{"formula": "InGa5Al2Sb8", "sg": "P1", "case": "neutral Sb vacancy (site 2 of 8), 32-atom cell, from the pure elements", "xc": "HSE06 hybrid DFT", "remark": "doubtful: it includes the strain energy of another functional's geometry", "E_f [eV]": 2.9}
{"formula": "Pd4YZn8", "sg": "C2/m, No. 12", "case": "Y_Pd[0] defect, 26-atom supercell, referenced to the pure elements", "xc": "N12", "remark": "doubtful: it includes the strain energy of another functional's geometry", "E_f [eV]": 2.0}
{"formula": "Al3Hf2Ir", "sg": "P6_3/mmc, No. 194", "case": "Al_Ir[0] defect, 36-atom supercell, referenced to the pure elements", "xc": "r2SCAN meta-GGA", "E_f [eV]": 1.7}
{"formula": "Sc2Pd2Sn", "sg": "R-3m", "case": "neutral Sn vacancy, 35-atom cell, from the pure elements", "xc": "SCAN+rVV10", "remark": "doubtful: it includes the strain energy of another functional's geometry", "E_f [eV]": 3.6}
{"formula": "Al3Ba2Ga4Mg", "sg": "P-4m2, No. 115", "case": "Mg_Ba[0] defect, 30-atom supercell, referenced to the pure elements", "xc": "r2SCAN meta-GGA", "E_f [eV]": 2.7}
{"formula": "Ba2TaRuO6", "sg": "P4/mmm", "case": "neutral C interstitial, 30-atom cell, from the pure elements", "xc": "BEEF-vdW", "remark": "doubtful: it includes the strain energy of another functional's geometry", "E_f [eV]": 3.4}
{"formula": "AuAg14Bi", "sg": "Amm2", "case": "neutral Ag vacancy (site 3 of 7), 32-atom cell, from the pure elements", "xc": "HSE06 hybrid DFT", "remark": "doubtful: it includes the strain energy of another functional's geometry", "E_f [eV]": 0.6}
{"formula": "Na5O6Pu", "sg": "C2/m, No. 12", "case": "V_Na[0] defect (site 2 of 3), 36-atom supercell, referenced to the pure elements", "xc": "MACE-MPA-0 (machine-learned potential)", "E_f [eV]": 2.8}
{"formula": "AgO4PtSc", "sg": "Imma, No. 74", "case": "V_O[0] defect (next to 1 Ag, 2 Pt and 1 Sc), 28-atom supercell, referenced to the pure elements", "xc": "DFT-LDA", "remark": "doubtful: it includes the strain energy of another functional's geometry", "E_f [eV]": 3.0}
{"formula": "Ba3LaSn2O9", "sg": "P-3m1", "case": "neutral O vacancy (6-fold site), 30-atom cell, from the pure elements", "xc": "DFT (PBEsol)", "E_f [eV]": -0.2}
{"formula": "Si2GeSn", "sg": "P1", "case": "neutral Cu interstitial, 32-atom cell, from the pure elements", "xc": "PET-MAD-S 1.6 (machine-learned potential)", "E_f [eV]": 1.1}
{"formula": "LiHSe (lithium hydroselenide)", "sg": "Cc, No. 9", "case": "Se_i[0] defect, 72-atom supercell, referenced to the pure elements", "xc": "r2SCAN meta-GGA", "E_f [eV]": 0.9}
{"formula": "FeNb6Rh", "sg": "Pm-3, No. 200", "case": "Fe_Rh[0] defect, 32-atom supercell, referenced to the pure elements", "xc": "r2SCAN+rVV10", "E_f [eV]": 1.6}
{"formula": "Ir3La2RhSi4", "sg": "P-4m2, No. 115", "case": "Ir_Rh[0] defect, 40-atom supercell, referenced to the pure elements", "xc": "LAK", "remark": "doubtful: it includes the strain energy of another functional's geometry", "E_f [eV]": -0.1}
{"formula": "Ba2H6Os", "sg": "Fm-3m, No. 225", "case": "V_H[0] defect, 36-atom supercell, referenced to the pure elements", "xc": "SCAN", "remark": "doubtful: it includes the strain energy of another functional's geometry", "E_f [eV]": 1.8}
{"formula": "Sn3Ge3Si", "sg": "Cm", "case": "neutral H interstitial, 42-atom cell, from the pure elements", "xc": "rSCAN", "remark": "doubtful: it includes the strain energy of another functional's geometry", "E_f [eV]": 0.8}